Computed values

formula  symmetry  system  theory  formation energy [eV atom⁻¹]  experiment
Na2CuNiF6  P21/c, #14  -  r2SCAN+U  -2.47  -
LiFe4AlO8  R3m, #160  -  r2SCAN  -1.99  -
La3Cr2N6  I4/mmm  -  r2SCAN  -1.19  -
BiBO3  Ama2, #40  -  r2SCAN+rVV10  -1.98  -
Tl2Te  R-3m, #166  -  r2SCAN+rVV10  -0.28  Tl2Te (C2/c): formation enthalpy = -80.3 kJ/mol, or -0.277 eV/atom (298 K)
BeGeP2  Pna21  -  r2SCAN  -0.33  -
CoRu2Ga2Al  P4/mmm, #123  -  r2SCAN  -0.41  -
ZrNF  P21/c  -  HSE06  -2.71  -
Cs3MgCl5  I4/mcm  -  r2SCAN+rVV10  -2.33  -
Cr3Re2  I4/mmm  -  PBE  0.04  -
UNpB4  P6/mmm  -  r2SCAN  -0.56  -
SmCuTh2N4  P-3m1  -  r2SCAN  -1.43  -
RbPbSb  P-4m2, #115  -  r2SCAN+rVV10  -0.38  -
YCI  C2/m, #12  -  r2SCAN+D4  -1.06  -
Ni2BeSi  Imma, #74  -  r2SCAN  -0.48  -
GdSc3(BO3)4  R32  -  r2SCAN  -3.27  -
Ba3Hf2ZrO9  P-3m1, #164  -  HSE06  -3.45  -
Na2LaAcS4  R-3m, #166  -  r2SCAN+rVV10  -2.11  -
Hf2TcOs  Fm-3m, #225  -  PBEsol  -0.57  -
Co2FeO4  Imma, #74  -  r2SCAN  -1.41  -
W2Fe3Si  P63/mmc, #194  no spin  r2SCAN  0.09  -
Ca2ZrO4  Cmc21  -  r2SCAN  -3.45  -
MnFeNbO6  R3, #146  -  r2SCANh  -2.21  -
Lu12Ni2In3  I4/mmm, #139  -  r2SCAN  -0.34  -
ThAsN  P4/nmm, #129  no spin  r2SCAN+rVV10  -1.53  -
Ca2CuNiN2  P42/mnm, #136  -  r2SCAN  -0.69  -
Be2I3Br  P2221, #17  -  r2SCAN+rVV10  -0.76  -
PaBO4  I41/a, #88  -  r2SCAN+rVV10  -3.21  -
CsVP2S7  C2, #5  -  PBE  -0.62  -
scheelite-type AgReO4  -  -  r2SCAN  -1.41  formation enthalpy = -176 kcal/mol (298 K)
Ba2YbSbO6  Fm-3m  -  r2SCAN  -2.85  -
BeP2N4  Fd-3m  -  r2SCAN  -0.59  -